Computed values

Compound  Symmetry  System  Theory  Remark  Result
hafnium(IV) sulfide (HfS2)  R-3m  Gd_Hf defect, under the most favorable growth conditions for the defect  r2SCAN+rVV10 with HSE06 band edges  -  defect formation energy at the valence band maximum (q = 0) 2.06 eV; defect formation energy at the valence band maximum (q = -1) 2.09 eV
Li3ScTi2S6  P-1  -  r2SCAN shifted to the HSE06 gap  -  n(589 nm) 1.53
LaBi6O4(PO4)4  P-1  -  r2SCAN  -  distance to the convex hull 27 meV atom⁻¹; atomization energy per atom 4.94 eV atom⁻¹; formation enthalpy with spin-orbit coupling -2.018 eV atom⁻¹
Cr2Rh6Ir  C2/m  -  r2SCAN  -  Vzz(Ir) -7.20 ×10²¹ V/m²; (Vxx − Vyy)/Vzz at the Ir site 0.16
ZrCrMn  Imma  -  r2SCAN + spin-orbit coupling  -  magnetocrystalline anisotropy coefficient 0.61 MJ/m³; E_MAE 0.095 meV per magnetic atom
Zn2InGaO5  P6_3/mmc  -  r2SCAN + spin-orbit coupling  -  intrinsic carrier concentration at 900 K 1.4e+15 per cm³
Cs2Li2US4  C2/m  -  r2SCAN+rVV10  -  theoretical bandgap 0.81 eV
SrEuGe2N4  I-4  -  r2SCAN+U  -  Curie point 3.2 K; MFA critical temperature Tc 4.2 K; θCW 4.2 K; spin-wave exchange stiffness D 1.4 meV Å²
a-Al0.5N0.5  -  Cu_Al defect, ⟨…⟩ over sites  HSE06  this method missed its lab check in oxides; a learned potential made the glass; only 3 of 6 sites gave a value  vertical trap level above the valence band edge for q = -1 → 0 0.48 eV; vertical (Franck–Condon) -1 → 0 transition level below the CBM 3.12 eV
zinc oxide (0001)–erbium arsenide interface  -  -  r2SCAN  -  interface energy per unit area -1.62 J m-2
NbO(AsO4)  P4/n  W on Nb's site, in the growth that favours it most  r2SCAN with HSE06 band edges  further charges may be stable  ΔHf (EF = E_VBM + Eg/2) -0.28 eV
WNi2Ir2  C2/m  193Ir Mössbauer spectrum  r2SCAN  -  quadrupolar splitting for Ir -1.32 mm/s; Vzz(Ir) -8.24 ×10²¹ V/m²; (Vxx − Vyy)/Vzz at the Ir site 0.48
Zr8Pd3Au  P4/mmm  -  r2SCAN  -  Vzz(Au) -21.4 ×10²¹ V/m²; (Vxx − Vyy)/Vzz at the Au site 0.00; magnitude of the Au quadrupole coupling constant 283 MHz; highest Au NQR frequency 141 MHz
MgMnB14  Imma  -  r2SCAN + spin-orbit coupling  -  magnetocrystalline anisotropy coefficient 0.0006 MJ/m³; E_MAE 0.0005 meV per magnetic atom
cubic thallium bromide (100)/cubic copper tantalum sulfide (100) interface  -  -  r2SCAN+rVV10  -  ideal work of separation (W_sep) 0.35 J m-2; dipole potential step across the interface -1.72 eV
ScAg2Au  I-4m2  -  r2SCAN  -  magnitude of the Au quadrupole coupling constant 129 MHz; highest Au NQR frequency 64.4 MHz
indium phosphide/In0.5625Al0.4375P0.9375Sb0.0625 heterojunction (substrate: InP(001))  -  -  HSE06 + spin-orbit coupling  -  conduction band discontinuity ΔEc (positive if higher in In0.5625Al0.4375P0.9375Sb0.0625) 0.472 eV; theoretical bandgap of In0.5625Al0.4375P0.9375Sb0.0625 1.824 eV
Zr5AuIn4  P4/mmm  Au-197 Mossbauer data  r2SCAN  -  quadrupolar splitting for Au -1.95 mm/s; Vzz(Au) -18.4 ×10²¹ V/m²; (Vxx − Vyy)/Vzz at the Au site 0.00
CaCuScSe3  P2_1/m  -  HSE06 + spin-orbit coupling  -  Seebeck coefficient along the maximum-conductivity direction at zero doping and T = 900 K 7 μV K⁻¹
LiOsF6  R-3  Os-189 Mossbauer data  r2SCAN  -  quadrupolar coupling constant at the Os nucleus -0.67 mm/s; Vzz(Os) -0.94 ×10²¹ V/m²; (Vxx − Vyy)/Vzz at the Os site 0.06
Gd2AuAl6Si4  R-3m  -  r2SCAN  -  Vzz(Gd) 0.16 ×10²¹ V/m²; magnitude of the Gd quadrupole coupling constant 4.87 MHz; highest Gd NQR frequency 2.44 MHz; Vzz(Au) 7.75 ×10²¹ V/m²; (Vxx − Vyy)/Vzz at the Au site 0.00
LaYCu2O2S2  P4mm  -  r2SCAN + spin-orbit coupling  -  thermoelectric power of the undoped crystal at 900 K -616 μV K⁻¹
Np2PH2Se  P-3m1  -  HSE06  -  theoretical bandgap 0.75 eV
Co6AuP4  P-6m2  -  r2SCAN + spin-orbit coupling  -  magnetocrystalline anisotropy coefficient 0.0093 MJ/m³; E_MAE 0.0024 meV per magnetic atom